DFT results

rev-vdW-DF2 on r2SCAN+rVV10 geometries run on one H2O molecule on free-standing graphene with a six-atom pore (one ring), physisorbed configuration (remark: the molecule can also react with the sheet) finished: size of the largest atomic magnetic moment antiparallel to the main moment, integrated over its PAW sphere = 0.51 μB, magnitude of the largest atomic moment in its PAW sphere = 0.52 μB